Calculated properties

Crystal & Space group & System & Theory & Remark & Result \\
\hline
silicon & - & $\mathrm{Be_{i}}$, charge +1, spin 1/2, about D3d symmetry, nucleus: Si with 4 Si at 2.35 to 2.36 Å, 3.56 Å from the atom with the most spin, mean of 2 alike & DFT-HSE06 & the isotropic part lacks core polarization & ²⁹Si Fermi contact term -47.8 MHz; ²⁹Si dipolar hyperfine coupling T (A∥ = a$_{iso}$ + 2T) 0.15 MHz \\
a-In–Ga–Zn–O with cation ratio In:Ga:Zn = 4:1:1 & - & Zn atom (bonded to 4 O; 2.74 Å from the defect) at an O vacancy (charge +2; the missing O was bonded to 3 In and 1 Ga; nearest metals Ga at 2.3 Å, In at 2.6 Å, In at 2.6 Å, In at 2.6 Å and Zn at 2.7 Å) & DFT-r2SCAN & not checked against measurements; a learned potential made the glass; without the cell's charged background, about 0.2 eV higher per unit of positive charge; with the core hole its sign may differ & initial-state Zn 1s core-level shift (CLS) from the mean Zn binding energy in the defect-free film 0.28 eV; change in the atom's initial-state Zn 1s binding energy on introducing the defect -0.13 eV \\
NH$_2$NH adsorbed on CH$_2$CHCH$_2$-precovered Ru(0001) with 2.9 CH$_2$CHCH$_2$ per nm² & - & 1.02 nm² of surface per periodic cell & r2SCAN+rVV10//rev-vdW-DF2 & the same calculation in rev-vdW-DF2 missed its lab check on clean surfaces & formation energy w.r.t. NH$_3$(g) + H$_2$(g) 0.51 eV; ΔΔE_ads vs. clean surface (positive = weaker binding) 0.46 eV \\
Cl/Ir(100) (single adatom) & - & - & transition-state theory on r2SCAN+rVV10 & this method missed its lab check on barriers & surface-diffusion hop rate per path, lowest-barrier direction, 25 °C 6.2e+09 s⁻¹; surface-diffusion hop rate per path, lowest-barrier direction, 100 °C 2.5e+10 s⁻¹; surface-diffusion hop rate per path, lowest-barrier direction, 250 °C 1.3e+11 s⁻¹; surface-diffusion hop rate per path, lowest-barrier direction, 400 °C 3.1e+11 s⁻¹ \\
decomposition of SiH$_3$N(CH$_3$)$_2$* to SiH$_2$N(CH$_3$)$_2$* + H* over silicon-terminated tetragonal WSi$_2$(112) with preadsorbed fluorine (14.5 atoms/nm²) & - & 1.24 nm² of surface per periodic cell & harmonic transition-state theory on optB88-vdW//rev-vdW-DF2 & the same calculation in rev-vdW-DF2 missed its lab check on clean surfaces' barriers; the layer has a lower arrangement that the search missed; the surface itself rearranges; the layer rearranges into a higher form than its reference, and a lower one may exist; may include a further rebuilding of the surface; any barrier to entering the layer is left out; may be too fast, as any rise to the separated fragments isn't counted & log10 of the reactive uptake coefficient at 300 °C, excluding site blocking by the layer -8.5 \\
a-In–Ga–Zn–O with cation ratio In:Ga:Zn = 1:2:1 & - & O atom (bonded to 2 Ga and 1 Zn; 3.59 Å from the defect) at an O vacancy (charge 0; the missing O was bonded to 1 In, 1 Ga and 1 Zn; nearest metals Ga at 1.7 Å, In at 1.8 Å, Zn at 1.9 Å, Ga at 3.7 Å and In at 4.0 Å) & HSE06 on r2SCAN geometries & such values missed their lab check; a learned potential made the glass & ¹⁷O quadrupolar coupling constant C_Q 5.13 MHz \\
BAs (F-43m) with S on 6.25% of the As sites (2.3×10²¹ cm⁻³) & - & periodic array of neutral dopants, at the undoped r2SCAN lattice, no spin-orbit coupling & HSE06 on r2SCAN geometries & this method missed its lab check & electron effective mass from the plasma frequency (undoped host, rigid bands, same n) 0.392 m_0; bare plasma energy for the same number of electrons in the rigid bands of the undoped host 2.83 eV \\
a-In–Ga–Zn–O with cation ratio In:Ga:Zn = 3:2:1 & - & O atom (bonded to 1 Ga and 3 Zn; 3.01 Å from the defect) at an O vacancy with one H 2.4 Å away (charge -1; as H on metal; the missing O was bonded to 1 In, 1 Ga and 2 Zn; the metals nearest to the vacant site are In at 1.7 Å, In at 1.9 Å, Ga at 2.5 Å, In at 2.5 Å and In at 3.4 Å) & HSE06 on r2SCAN geometries & such values missed their lab check; a learned potential made the glass; it may ionize in a larger cell; metals trap two of the electrons, and in HSE06 such forms are almost never as stable as charge +1 & ¹⁷O quadrupolar coupling constant C_Q -2.66 MHz \\
Al_n (n = 3) on bare rutile-phase TiO$_2$(110) & - & most stable structure located, not reacted with the substrate & DFT-PBEsol & the same calculation in r2SCAN+rVV10 missed its lab check; an atom lies within the surface; the lowest form lies wholly beneath the top layer; depends on the slab's thickness & energy per atom relative to the bulk metal -0.95 eV; average binding energy per atom of the supported cluster, free-atom reference (positive = bound) 4.76 eV \\
polar Pca2_1 ZrO$_2$(001) slab between the (111) faces of two palladium electrodes shorted together & - & 8 cation layers, mismatch taken up by straining the fcc Pd, abrupt interfaces, no domain walls, P = 0 taken at cubic fluorite & RPBE on r2SCAN+rVV10 geometries & not checked against measurements; the electrode is strained by up to 5.9% & through-thickness electric field in the film (positive along P, negative against it) 3.7 MV/cm \\
aqueous cleavage of the Si-N bond of SiCl(OH)2-NHSiH3 (a cluster model of nitride with leftover Cl) by HO2⁻ (keeping its O-O bond) & - & plus 3 explicit H2O, etchant conc. 1 M, proceeding associatively & r2SCAN-D4/SMD//B3LYP-D4 & this method missed its lab check & reactant-complex free energy at 25 °C, referenced to the free reactants -30.3 kJ/mol; ΔG of TS1 for Si-O bond formation at 25 °C with respect to the separate reactants 12.0 kJ/mol; Gibbs energy change from the separated reactants to the first intermediate (adduct) at 25 °C -30.2 kJ/mol; free energy of the hydrogen-transfer transition state TS2 with respect to the isolated reactants at 25 °C 16.2 kJ/mol; Gibbs free energy of the second intermediate (adduct) relative to the separated reactants at 25 °C -6.4 kJ/mol; G$_{rel}$ of the 3rd TS (H transfer, T = 25 °C, zero at separated reactants) 10.3 kJ/mol \\
bare Co(0001) & - & F atom (in F5W; bonded to W, and to Co of the surface; F-W 1.95 Å, F-surface Co 2.14 Å; one of 2 alike) of the adsorbed product of the step WF6 → WF5* + F*, coverage 1.19 per nm² & r2SCAN ΔSCF on r2SCAN+rVV10 geometries & its lab check passed, but had no case like this; the product may have lower forms & F 1s core-level binding energy (CLBE, Fermi-level reference, aligned to one measured peak) 684.33 eV \\
near-interface In_Al in an a-Al$_2$O$_3$/a-In$_3$GaZn$_2$O$_8$ stack & - & a-Al$_2$O$_3$ side, 0.3 Å from interface 1, site with 4 O nearest neighbors & HISS & one site in one model; shallow levels aren't counted; a charge may be bound only by the small cell & stable defect charge at E$_F$ − E$_V$ = 0, with E$_V$ that of a-In$_3$GaZn$_2$O$_8$ 1 e; stable charge state at the CBM of amorphous In$_3$GaZn$_2$O$_8$ 0.00 e \\
pristine TiC(100) & - & ordered monolayer of the thiol C8H18S (R-SH → RS* + ½ H2, R = octyl), molecular coverage 4.29 nm⁻², 2 per periodic cell & BEEF-vdW on rev-vdW-DF2 geometries & this kind of calculation missed its lab check; such changes were mostly too negative & coating-induced work function change -0.71 eV \\
gaseous SiCl3(OAc) & - & name: (acetato)trichlorosilane & binary-encounter-Bethe (BEB) theory on G0W0 levels//ωB97X-D3(BJ) & this method missed its lab check & peak electron-impact total ionization cross section (TICS) 19.6 Å² \\
palladium silicide & P-62m & $\mathrm{Mg_{Pd}}$, energetically preferred site among the inequivalent ones & RPBE on r2SCAN geometries & not checked against measurements & heat of solution of magnesium (references: bulk Mg and bulk Pd) 0.01 eV \\
indium(III) phosphide & - & $\mathrm{Se_{P}}$–$\mathrm{Be_{In}}$ center, charge 0, atom: In with 3 P at 2.54 to 2.55 Å and 1 Se at 2.71 Å, 2.7 Å from the defect & DFT-r2SCAN & - & ground-state partial charge on indium from Bader analysis 0.85 e; Δq$_{Bader}$(In) relative to the pristine bulk 0.03 e \\
diamond (carbon) & - & $\mathrm{O_{C}}$–$\mathrm{O_{C}}$ center, q = +1, S = 1/2, approximate Cs symmetry & DD-PBE0 on HSE06 geometries & - & N↑ − N↓ summed over all C atoms 0.89 electrons; N↑ − N↓ summed over all O atoms 0.11 electrons \\
α-PbO2-type TiO2 with 4 Sb for Ti and 1 Ti vacancy in 16 formula units & - & lowest-energy configuration found, zero stress, space group C2 & HSE06 on r2SCAN+rVV10 geometries & not checked against measurements; the α-PbO2-type cell's phonons weren't tested & calculated energy gap 4.02 eV \\
[NbO(C$_{10}$H$_{13}$N$_2$O$_8$)(H$_2$O)] in water & - & distorted pentagonal bipyramidal, singlet, ligand bound by 2 amine N and 3 carboxyl O, protonated at carboxyl O; ligand, in any protonation state: ethylenediaminetetraacetate & ωB97M-V/SMD//B3LYP-D4 with no outer waters & - & lowest Wiberg bond index (WBI) among the Nb–carboxyl O bonds 0.42; largest niobium–carboxyl oxygen Wiberg bond order 0.56; min. WBO(Nb–N_amine) 0.37; WBI_max(Nb–N_amine), ligand 0.41; WBI(Nb–O$_{oxo}$) 1.75; WBI(Nb–OH₂) 0.38 \\
P substituted at the Ti position in non-crystalline Ti$_{47}$N$_{33}$O$_{20}$ & - & averaged over sites & DFT-r2SCAN & a learned potential made the glass & net Bader charge of P 0.58 e; Bader atomic volume of P 14.0 Å3; magnetic moment per P atom 0 μ_B; nearest-neighbor distance of P 1.72 Å \\
monoclinic zirconium oxide & P2$_1$/c & $\mathrm{Ga_{Zr}}$–$\mathrm{F_{O}}$ center, charge +1, spin 1/2, on the O site with 3 Zr at a mean 2.09 Å, about C1 symmetry, nucleus: Zr with 7 O at 2.03 to 2.30 Å, 2.3 Å from the atom with the most spin & DFT-HSE06 & a lower, rearranged state exists; the isotropic part lacks core polarization & ⁹¹Zr anisotropic hyperfine coupling constant b (A∥ = a + 2b) 0.52 MHz \\
HZO & Pc & $\mathrm{Sc_{Hf}}$–$\mathrm{C_{O}}$ center, polar orthorhombic phase, Hf and Zr in alternate (001) planes, charge +2, spin 1/2, on the O site with 1 Hf and 2 Zr at a mean 2.11 Å, about C1 symmetry, nucleus: Zr with 6 O at 2.02 to 2.35 Å and 1 C at 2.22 Å, 2.22 Å from the atom with the most spin & DD-PBE0 on HSE06 geometries & - & e²qQ/h (⁹¹Zr) 70.3 MHz; net unpaired spin inside the atomic Voronoi polyhedron 0.102 electrons \\
single interstitial Mo atom in a-GeSe & - & ε$_F$ = E$_g$/2, referenced to the VBM & DD-PBE0 on r2SCAN geometries & not checked against measurements; a learned potential made the glass; no lower charge was tried & preferred charge state 0.00 e \\